{"compound": "α-cristobalite SiO2(101) with 4.9 single silanols per nm²", "system": "Hf atom (in HHfI2S; bonded to S and 2 I, and to 2 O of the surface) of the adsorbed product of the step O-HfI3* + H2S → O-HfI2(SH)* + HI (earlier: HfI4 binds at O-H and loses I as HI), coverage 0.61 per nm²", "method": "HSE06 ΔSCF on r2SCAN+rVV10 geometries", "remark": "its lab check passed, but had no case like this; its calibration, in a metal, may not carry over; the product may have lower forms; less sure for a transition metal in a compound", "Hf 4f7/2 core ionization energy (relative to the vacuum level of the surface with no adsorbate, calibrated using one experimental peak) [eV]": 22.77}
{"compound": "the reaction AlH2(acac)* → AlH(acac)* + H* on Al/Co-terminated CoAl(110)", "system": "acac: acetylacetonate", "method": "rev-vdW-DF2", "d(Al–H) at the transition state for the bond being cleaved [angstrom]": 2.29, "magnitude of the TS imaginary frequency with the slab atoms held fixed [cm-1]": 378, "net charge on the adsorbate at the saddle point (Bader partitioning) [e]": 0.45}
{"compound": "gas-phase reaction SiF3(OPh) → SiF3 + OPh", "method": "a collision-limit estimate on PBE0-D3(BJ)", "remark": "not checked against measurements", "upper limit of log10 k∞ (k∞ in s⁻¹) at 200 °C": -27.3, "upper limit of log10 k∞ (k∞ in s⁻¹) at 300 °C": -19.2, "upper limit of log10 k∞ (k∞ in s⁻¹) at 400 °C": -13.4}
{"compound": "c-BN", "system": "Hᵢ defect, q = +1, defect density 1×10²⁰ cm⁻³, without phonon-carrier scattering", "method": "r2SCAN + T-matrix and Boltzmann transport", "remark": "this method missed its lab check on dopants that give free carriers; the defect's scattering is probably a little low; rough, as an atom is too loosely held to be harmonic", "mean phonon-defect scattering rate τ⁻¹ at 3 THz from the force-constant perturbation V_K alone [ns⁻¹]": 0.20, "mean phonon-defect scattering rate τ⁻¹ at 4 THz from the force-constant perturbation V_K alone [ns⁻¹]": 0.69, "mean phonon-defect scattering rate τ⁻¹ at 6 THz from the force-constant perturbation V_K alone [ns⁻¹]": 5.1, "mean phonon-defect scattering rate τ⁻¹ at 8 THz from the force-constant perturbation V_K alone [ns⁻¹]": 35, "mean phonon-defect scattering rate τ⁻¹ at 12 THz from the force-constant perturbation V_K alone [ns⁻¹]": 91, "mean phonon-defect scattering rate τ⁻¹ at 16 THz from the force-constant perturbation V_K alone [ns⁻¹]": 59}
{"compound": "alpha-Al2O3", "space_group": "R-3c", "system": "Bi on Al's site, charge +2, atom: Al with 6 O at 1.81 to 2.08 Å, 2.9 Å from the defect", "method": "PBEsol ΔSCF on r2SCAN geometries", "remark": "such values missed their lab check, which had only other elements", "Al 2p core-level shift relative to the perfect crystal [eV]": 1.06}
{"compound": "hexagonal VSi₂", "space_group": "P6₂22, No. 180", "system": "off-stoichiometric, +0.2 at.% Si", "method": "RPBE + transition-state theory with r2SCAN vibrations", "remark": "the same calculation in r2SCAN missed its lab check on diffusion in compounds; leaves out a mechanism that could be faster; a lower path may exist", "activation energy for net-transport (non-tracer) diffusion of Si in the basal plane at 300 °C [eV]": 3.43, "log10 D of Si (D in cm²/s, net transport, not tracer) at 100 °C, perpendicular to the c axis": -45.8, "log10 D of Si (D in cm²/s, net transport, not tracer) at 300 °C, perpendicular to the c axis": -29.7, "log10 D of Si (D in cm²/s, net transport, not tracer) at 400 °C, perpendicular to the c axis": -25.2}
{"compound": "HfZrO4", "space_group": "Pc", "system": "Ga on Hf's site, polar orthorhombic phase, Hf and Zr in alternate (001) planes, charge -2, spin 1/2, about C1 symmetry, nucleus: O with 1 Ga at 1.96 Å, 1 Hf at 2.07 Å and 1 Zr at 2.09 Å, 1.96 Å from the atom with the most spin", "method": "DD-PBE0 on HSE06 geometries", "remark": "this charge is never the stable one; the sign means little, as η is near 1", "electric quadrupole interaction constant eQV_zz/h of O-17 [MHz]": -2.46}
{"compound": "the reaction Al(CH3)I2* → AlI2* + CH3* on Al-terminated γ-TiAl(110)", "method": "rev-vdW-DF2", "d(Al–C) at the transition state for the bond being cleaved [angstrom]": 2.58, "magnitude of the TS imaginary frequency with the slab atoms held fixed [cm-1]": 81, "net charge on the adsorbate at the saddle point (Bader partitioning) [e]": -1.38, "ΔZPE‡ (forward) [eV]": -0.01}
{"compound": "H-terminated Si(111) (one H per surface Si atom)", "system": "band of the rock of CH3 bonded to C (mixed with the C-C stretch of CH3 bonded to C; the higher in wavenumber of 2 such; 3 modes per cell) at the reacting site after the step Si-H* + Hf(NEtMe)4 → Si-Hf(NEtMe)3* + HNEtMe, cell area 1.2 nm²", "method": "PBEsol", "remark": "not checked against measurements; the product may have lower forms; rough, from few k-points", "IR band intensity per simulation cell (sum over both field directions parallel to the surface) [km/mol]": 5.5}
{"compound": "clean (101̄0)-oriented AlN surface", "system": "F atom (in F4W; bonded to W; F-W 1.83 Å) of reacted WF6 (split into F4W (on Al and N) and 2 × F (on Al)), coverage = 1.08/nm2", "method": "PBEsol ΔSCF on r2SCAN+rVV10 geometries", "remark": "not checked against measurements; other products may be lower", "F 1s XPS chemical shift referenced to the F atom bonded to W in the free WF₆ molecule [eV]": -3.79}
{"compound": "α-PbO2-type TiO2 with 4 Ta for Ti and 1 Ti vacancy in 12 formula units", "system": "most favorable arrangement found, P1 symmetry, no external stress", "method": "r2SCAN+rVV10", "remark": "not checked against measurements; the α-PbO2-type cell's phonons weren't tested", "average bond length at the Ti sites [angstrom]": 1.935, "effective number of neighbours coordinating titanium": 5.3, "average bond length at the Ta sites [angstrom]": 1.964, "effective number of neighbours coordinating tantalum": 5.5}
{"compound": "amorphous TiO₂ surface with an OH density of 4.1 nm⁻²", "system": "reaction [C4H10O3P]* + Ru(tmm)(CO)3 → [C4H10O3P]Ru(tmm)(CO)2* + CO (Ru(tmm)(CO)3 = tricarbonyl(trimethylenemethane)ruthenium) at a full inhibitor layer of butylphosphonic acid (bound by BuPO3H2 + OH* → PC4H10O3* + H2O; 3.4 per nm²), less one molecule per cell,, 1.46 nm² supercell", "method": "rev-vdW-DF2//r2SCAN+rVV10", "remark": "not checked against measurements; one patch of a glass that a learned potential made; the reference layer relaxed to a lower form", "energy of the separated products relative to the separated reactants [eV]": 1.03}
{"compound": "reaction of adsorbed TaF with adsorbed H to give adsorbed Ta and adsorbed HF on the Al-terminated (110) surface of Al₃Ta", "method": "RPBE//rev-vdW-DF2", "remark": "this method puts whole depositions too far uphill", "reaction energy E_rxn, non-interacting separate adsorbates [eV]": 1.95}
{"compound": "ZrCl adsorbed on Si-terminated ZrSi2(021) (axes c < a < b)", "method": "rev-vdW-DF2", "smallest bond length between Zr of the adsorbate and Si of the surface [angstrom]": 2.64, "shortest adsorbate-surface Zr-Zr bond length [angstrom]": 3.12, "length of the Zr–Cl bond in the adsorbed state [angstrom]": 2.36}
{"compound": "NH₃ attack on a Zr(OH)₃-OZr(OH)₃ cluster representing ZrO₂ with Zr–O bond rupture in aqueous medium", "system": "3 additional explicit water molecules, 1 M etchant, pathway in which the metal first binds the incoming group", "method": "LC-ωPBE-D3(BJ)/SMD//B3LYP-D4", "remark": "this method missed its lab check; the change with temperature is unreliable; the metal has fewer neighbors than in many solids, so may react far more easily than its film; the metal may hold too few waters; ωB97M-V's barriers on metals are below measured ones; forms with a further bridge, which can be much lower, were left out", "log10 of the reaction rate per bond in 1/s from the Eyring equation at 80 °C with 1 M etchant": 2.8}
{"compound": "clean Co(0001) surface", "system": "reaction Hf(NMe2)4 → C8H23HfN4* + H* (by C-H scission; Hf(NMe2)4 = tetrakis(dimethylamido)hafnium) at a full inhibitor layer of butanethiol (bound by BuSH → C4H9S* + ½ H2; 6.1 per nm²), 1.47 nm² slab cell, gas phase at 10 Pa", "method": "transition-state theory on rev-vdW-DF2//r2SCAN+rVV10", "remark": "not checked against measurements; a surface atom is drawn up, over an unknown barrier; from a constrained structure, not a true saddle; the final products' energy is unknown; with estimated vibrations", "lg(r_net / s⁻¹) per site, competing pathways excluded, T = 150 °C": -65.8, "lg(r_net / s⁻¹) per site, competing pathways excluded, T = 250 °C": -54.3, "lg(r_net / s⁻¹) per site, competing pathways excluded, T = 350 °C": -46.4}
{"compound": "gaseous YF", "system": "name: yttrium monofluoride", "method": "r2SCAN-D4//ωB97X-D3(BJ)", "remark": "not checked against measurements; more diffuse functions might bind the anion more", "adiabatic electron affinity [eV]": 0.71, "VDE (anion) [eV]": 0.75}
{"compound": "gaseous Pt(OAc)", "system": "name: (acetato)platinum", "method": "ωB97X-D3(BJ)", "Pt–O distance (center to ligand) [angstrom]": 2.155, "O–Pt–O valence angle [deg]": 61}
{"compound": "gaseous SiMeCl", "system": "name: chloro(methyl)silicon", "method": "ωB97M-V//ωB97X-D3(BJ)", "adiabatic electron affinity [eV]": 0.72}
{"compound": "decomposition of surface-bound AlF₂ to surface-bound AlF and fluorine adatom on Rh(111)", "method": "harmonic transition-state theory on rev-vdW-DF2", "remark": "this method missed its lab check on barriers", "decadic logarithm of the forward rate coefficient in s⁻¹ at 200 °C": -0.1, "decadic logarithm of the forward rate coefficient in s⁻¹ at 300 °C": 2.1, "decadic logarithm of the forward rate coefficient in s⁻¹ at 400 °C": 3.7, "log10 of the backward rate constant in site⁻¹ s⁻¹ at 300 °C and unit coverages": 11.4}
{"compound": "clean Ru(0001) surface", "system": "O atom (in C8H8O2Ru; bonded to C, and to Ru of the surface; one of 2 alike) of reacted tricarbonyl(1,3-cyclohexadiene)ruthenium (split into C8H8O2Ru (on Ru) and CO (on Ru)), coverage = 0.99/nm2", "method": "PBEsol ΔSCF on r2SCAN+rVV10 geometries", "remark": "its lab check passed, but had no case like this; other products may be lower", "O 1s core-level binding energy relative to E_F (calibrated against one experimental peak) [eV]": 530.86}
{"compound": "the gas-phase dissociative electron attachment e⁻ + LaCl3(NCMe) → LaCl2(NCMe) + Cl⁻", "system": "NCMe: acetonitrile", "method": "B2GP-PLYP-D3(BJ)//ωB97X-D3(BJ)", "remark": "not checked against measurements", "0 K thermochemical threshold energy [eV]": 1.66}
{"compound": "the reaction MoF5(g) + 5/2 chd(g) → Mo(s) + 5/2 C6H6(g) + 5 HF(g)", "system": "chd: 1,3-cyclohexadiene", "method": "ωB97M-V with measured sublimation enthalpies", "remark": "this method missed its lab check", "reaction enthalpy at 298 K [eV]": -1.22}
{"compound": "Pb2ZrTiO6", "space_group": "R3m", "system": "Sb on Pb's site, on the 3a site with 9 O neighbours at a mean 2.77 Å, with the pure elements as reservoirs", "method": "r2SCAN with HSE06 band edges", "remark": "not checked against measurements", "defect formation energy at mid-gap [eV]": 0.34, "energetically most favorable charge state, Fermi level halfway between VBM and CBM [e]": 1}
{"compound": "Al(CH3CH(CH2)CH3)2(EtCp) adsorbed on Al/Ir-terminated IrAl(110)", "method": "rev-vdW-DF2", "ΔZPE_ads [eV]": -0.06, "Bader net charge Q_ads [e]": 0.05, "ΔΦ upon adsorption (1 adsorbate per 1.79 nm²) [eV]": -0.89, "largest harmonic frequency of the adsorbed species [cm-1]": 3069}
{"compound": "hexagonal Si₃N₄", "space_group": "P6₃/m, No. 176", "system": "beta-Si₃N₄ lattice, one-dimensional strain perpendicular to the (101̄0) planes, laterally clamped", "method": "PBEsol", "σ_true (tension, ε = 18%) [GPa]": 53.7, "σ_true (tension, ε = 20%) [GPa]": 54.1}
{"compound": "NH3 adsorbed on bare InP(110)", "system": "coverage 0.68 per nm², intact", "method": "ωB97M-V//r2SCAN+rVV10", "remark": "the same calculation in r2SCAN+rVV10 missed its lab check", "E_ad (negative values indicate attraction to the surface) [eV]": -1.26}
{"compound": "monoclinic HfO₂", "system": "Pd_{Hf} defect, μ_tot(q = -3) = 1 μB, μ_tot(q = -4) = 0 μB", "method": "HSE06", "remark": "it has rearranged away from the named sites; a lower electronic state was found; such energies were too low in their lab check", "vertical electron photoionization energy of the defect in charge state -4 [eV]": 2.83}
{"compound": "clean W(110) surface", "system": "reaction Hf(NMe2)4 → Hf(NMe2)3* + NMe2* (Hf(NMe2)4 = tetrakis(dimethylamido)hafnium) at a full inhibitor layer of butanethiol (bound by BuSH → C4H9* + S* + ½ H2; 2.7 per nm²), 1.48 nm² slab cell, gas phase at 10 Pa", "method": "transition-state theory on rev-vdW-DF2//r2SCAN+rVV10", "remark": "not checked against measurements; the inhibitors move aside, over an unknown barrier; with estimated vibrations", "lg(r_net / s⁻¹) per site, competing pathways excluded, T = 150 °C": -17.7, "lg(r_net / s⁻¹) per site, competing pathways excluded, T = 250 °C": -15.8, "lg(r_net / s⁻¹) per site, competing pathways excluded, T = 350 °C": -15.8}
{"compound": "a shorted capacitor of polar (Pca21) Hf0.5Zr0.5O2 (001) between Ir(111) electrodes", "system": "8 cation planes thick, ordered alloy, fcc Ir strained to fit the film, abrupt single-domain model, polarization counted from cubic fluorite, at the interface that the polarization points away from", "method": "r2SCAN+rVV10", "remark": "not checked against measurements; the electrode is strained by up to 6.7%", "film–electrode spacing, measured from the outermost cations to the first electrode plane [angstrom]": 3.04, "buckling of the first electrode layer [angstrom]": 0.99, "Bader charge per unit area of the electrode half nearer the interface [e/nm²]": 1.05, "average Bader charge per O atom in the film's outermost O layer [e]": -1.12, "greatest out-of-plane protrusion of the film's O atoms past its interfacial cation layer [angstrom]": 1.26}
{"compound": "rhombohedral GaInZnO₄", "space_group": "R3m, No. 160", "system": "Fe_{Zn} defect, ordered cell, q = +1, 5 unpaired spins, no phonon-electron scattering, n_def = 1e20 cm⁻³, isotropic average", "method": "HSE06 (partly with r2SCAN force constants) + T-matrix and Boltzmann transport", "remark": "the same calculation in r2SCAN missed its lab check on dopants that give free carriers; the defect's scattering is probably a little low; leaves out scattering by the defect's spin or reorientation; the real, disordered material conducts heat much less well", "κ_lat(200 K) [W/m-K]": 41.8, "κ_lat(400 K) [W/m-K]": 17.2, "κ_lat(600 K) [W/m-K]": 10.8}
{"compound": "amorphous Ta2O5 with 4.7 OH per nm²", "system": "reaction [C2H3O2]* + HfCl4 → Cl* + [C2H3O2]HfCl3* at a full inhibitor layer of acetic acid (bound by AcOH + OH* → C2H3O2* + H2O; 3.9 per nm²), less one molecule per cell,, 1.27 nm² cell", "method": "rev-vdW-DF2//r2SCAN+rVV10", "remark": "not checked against measurements; from a constrained structure, not a true saddle; one patch of a glass that a learned potential made; the slab has a lower form", "transition-state energy referenced to the reactants at infinite separation [eV]": -1.50, "energy barrier with respect to the adsorbed state [eV]": 0.20}